First-principles data

Task: estimate the HSEsol result for a (11$\bar{2}$0) slab of ordered Cd$_{0.5}$Hg$_{0.5}$S$_{0.5}$Se$_{0.5}$ in R3m (4.2 Å thick film).
Answer: CBM depth below vacuum 3.82 eV

Q: What does r2SCAN give for the (100) surface of InGaAlN3 in P21 (9.8 Å film)?
A: The CBM depth below vacuum is 3.83 eV.

Task: estimate the PBEsol result for the (010) surface of GaAlP2 in Pmc21 (13.3 Å film).
Answer: CBM depth below vacuum 3.91 eV

Task: estimate the LDA result for the (11-20) surface of Zn2SeTe in R3m (8.4 Å film).
Answer: CBM depth below vacuum 3.68 eV

Q: What does HSE06@PBE give for a two-dimensional structure of ordered Hf$_{0.5}$Zr$_{0.5}$Se$_{0.5}$S$_{2.5}$ in Pm (2 monolayers) (remark: doubtful: the step to a band edge, which was taken from another method's bands, may not hold here)?
A: The CBM depth below vacuum is 4.37 eV.

Task: estimate the r2SCAN+rVV10 result for a (100) slab of ordered Mg$_{0.2}$Zn$_{0.8}$S in I$\bar{4}$ (8.6 Å thick film).
Answer: CBM depth below vacuum 4.12 eV

Q: What does r2SCAN+rVV10 give for a two-dimensional structure of Sb$_2$Se$_3$ in Pnma (2 monolayers)?
A: The CBM depth below vacuum is 4.22 eV.
Measurements on Sb2Se3 (Pnma) find an electron affinity of 4.15 eV.

Task: estimate the PBE+D3 result for a sheet of Sb2Se2Te in R-3m (2 layers).
Answer: CBM depth below vacuum 4.67 eV

Q: What does LDA give for a two-dimensional structure of 3R-MoS$_2$ in R3m (2 monolayers) (remark: doubtful)?
A: The CBM depth below vacuum is 4.32 eV.
As measured, MoS2 (P63/mmc) has an electron affinity of 4 eV.

Q: What does HSEsol give for the (110) surface of chalcopyrite CuInSe2 in I-42d (6.1 Å film)?
A: The CBM depth below vacuum is 4.36 eV.
As measured, CuInSe2 (I-42d) has an electron affinity of 4.58 eV.

Task: estimate the HSE06+D3(BJ) result for a sheet of AsI3 in P-31m (3 layers).
Answer: CBM depth below vacuum 3.94 eV

Q: What does PBE give for a (110) slab of chalcopyrite CuBS$_2$ (3.6 Å thick film)?
A: The CBM depth below vacuum is 3.74 eV.

Q: What does r2SCAN+D3(BJ)-ATM give for a (11$\bar{2}$0) slab of ordered CuAl$_{0.5}$Ga$_{0.5}$O$_2$ in P$\bar{3}$m1 (5.9 Å thick film)?
A: The CBM depth below vacuum is 3.47 eV.

Q: What does PBE give for a (010) slab of GaAl$_2$P$_2$As in Imm2 (5.9 Å thick film)?
A: The CBM depth below vacuum is 4.92 eV.

Q: What does HSEsol give for a (0001) slab of ilmenite-type ZnTiO$_3$ in R$\bar{3}$ (9.2 Å thick film)?
A: The CBM depth below vacuum is 2.59 eV.

Q: What does LAK give for a neutral V$_{\mathrm{Te}}$ center in a sheet of ordered AlTe$_{0.25}$Se$_{0.25}$S$_{0.5}$ (32 atoms per supercell) (remark: doubtful)?
A: The CBM depth below vacuum is 3.95 eV.